rev-vdW-DF2 with HSE06 band edges run on rhombohedral barium titanium oxide (R3m), hydrogen at the oxygen position, with the pure elements as reservoirs (remark: not checked against measurements) finished: formation energy ΔE_f with the Fermi level at the center of the bandgap = 3.03 eV, thermodynamically stable charge state at E_F = E_VBM + E_g/2 = 1 e
r2SCAN+rVV10 run on hydrogenated amorphous silicon carbon nitride (SiCN:H) with 39 at.% H (model composition Si36N22C28H54), one CH4 molecule, at one cell's lowest site, centred 2.33 Å from the nearest atom of the undisturbed glass, closest contact H to H 2.15 Å, at rest (remark: the glass is a bond-switching model) finished: harmonic vibrational frequency of the guest's 7th highest mode with the glass atoms frozen = 1320 1/cm, harmonic vibrational frequency of the guest's 8th highest mode with the glass atoms frozen = 1320 1/cm, harmonic vibrational frequency of the guest's 9th highest mode with the glass atoms frozen = 1310 1/cm, harmonic vibrational frequency of the guest's 10th highest mode with the glass atoms frozen = 330 1/cm, harmonic vibrational frequency of the guest's 11th highest mode with the glass atoms frozen = 260 1/cm, harmonic vibrational frequency of the guest's 12th highest mode with the glass atoms frozen = 230 1/cm
a collision-limit estimate on CCSD(T)//PBE0-D3(BJ) run on gas-phase reaction Ir(Me-amd)(chd) → Ir(chd) + Me-amd, Me-amd: N,N'-dimethylacetamidinato, chd: 1,3-cyclohexadiene (remark: not checked against measurements; the program warned about an electronic state) finished: log10 of an upper bound on the high-pressure rate constant in s⁻¹ at 200 °C = -34.4, log10 of an upper bound on the high-pressure rate constant in s⁻¹ at 300 °C = -24.7, log10 of an upper bound on the high-pressure rate constant in s⁻¹ at 400 °C = -18.0
HSE06 run on single Mo atom adsorbed on a free-standing 2H-MoS2 monolayer at +4% biaxial strain (remark: depends on the cell's size; the same atoms are lower as another defect; such values missed their lab check) finished: E(+/0) - E_VBM = 0.78 eV, E_CBM - E(+/0) = 0.50 eV, vacuum-aligned ε(+1/0) = -5.37 eV
ωB97M-V//ωB97X-D3(BJ) run on gas-phase dissociative electron attachment e⁻ + SnH2(OMe)2 → SnH(OMe)2 + H⁻ (remark: not checked against measurements) finished: thermochemical reaction threshold ΔE(0 K) = 2.31 eV
r2SCAN run on 4H-SiC (P63mc), Cl on C's site, in its lowest form at each charge (remark: the spin is unsure; not checked against measurements) finished: E(2+/+) - E_VBM = 1.71 eV, pressure coefficient of the energy separation from the VBM up to the (+2/+1) level = 4 meV/GPa, shift per unit pressure of the (+2/+1) trap depth measured from the conduction band edge, E_C − E_T = -1 meV/GPa
r2SCAN with semicore states run on a-In-Ga-O (cation ratio In:Ga = 3:1), In atom (bonded to 5 O at 2.05 to 2.23 Å), defect-free, quenched sample 1 (remark: such values missed their lab check, which had only other elements; a learned potential made the glass; the sign means little, as η is near 1) finished: ¹¹⁵In NQCC (C_Q) = -147 MHz
LC-ωPBE-D3(BJ)/SMD//B3LYP-D4 run on aqueous Si(NH2)3-NHSi(CH3)3 + H3PO4 reaction (Si–N cleavage, SiCN cluster model), 3 further explicit waters, etchant at 1 mol/L, associative path (remark: this method missed its lab check) finished: G(INT4, adduct) − G(separated reactants) at 25 °C = -71.3 kJ mol⁻¹, relative Gibbs energy of TS5 (H transfer, 25 °C, separated reactants = 0) = -62.4 kJ mol⁻¹, relative Gibbs energy of intermediate 5 (adduct, 25 °C, separated reactants = 0) = -67.4 kJ mol⁻¹, Gibbs energy of the sixth transition state relative to the separated reactants (Si-O forms, 25 °C) = -39.6 kJ/mol, relative free energy ΔG of the adduct intermediate Int6 at 25 °C with the separated reactants taken as zero = -100.4 kJ mol⁻¹, Gibbs energy of the seventh transition state relative to the separated reactants (H transfer, 25 °C) = -71.8 kJ/mol
unimolecular rate theory on r2SCAN-D4//PBE0-D3(BJ) run on gaseous PtF6, 10 Pa in 100 Pa of N2 (remark: the same calculation in ωB97M-V missed its lab check on main-group rates; spin-orbit coupling is treated only roughly) finished: log10(k_max / s⁻¹) for total one-step unimolecular decomposition at 100 °C, with k_max an upper bound = -19.2, log10(k_max / s⁻¹) for total one-step unimolecular decomposition at 200 °C, with k_max an upper bound = -11.3, log10(k_max / s⁻¹) for total one-step unimolecular decomposition at 300 °C, with k_max an upper bound = -6.4, log10(k_max / s⁻¹) for total one-step unimolecular decomposition at 400 °C, with k_max an upper bound = -3.2, lower bound on the temperature at which the total one-step unimolecular decomposition rate reaches 0.01 s⁻¹ = 450 °C
HSE06 run on CrB-type CaSi (Cmcm) (remark: not checked against measurements) finished: A_FS (sum of spin-up and spin-down) = 9.30 Å⁻², average Fermi velocity = 5.35 ×10⁵ m/s, density of states at the Fermi level = 0.290 states/(eV atom)
RPBE//r2SCAN+rVV10 run on clean Si(001)-(2×1) with a single subsurface Ga dopant atom just under the site, reaction AsH3(g) → AsH2* + H* (dissociative adsorption) at the two atoms of one dimer (bare Si and bare Si), 2.36 nm² cell (remark: r2SCAN+rVV10 missed its lab check on barriers) finished: transition state energy with respect to the isolated reactants = 0.12 eV, reverse barrier = 1.96 eV
DD-PBE0 + transition-state theory with r2SCAN prefactors run on low-density a-InGaZnO4 containing one V_O, ρ = 5.24 g cm⁻³, 168-atom sample no. 8 (remark: a learned potential made the glass; not checked against measurements) finished: activation energy of the defect's diffusivity at charge +2, 100 to 400 °C = 1.72 eV, log10 of the pre-exponential factor of the diffusion coefficient in cm²/s, q = +2, from 100 to 400 °C = -1.1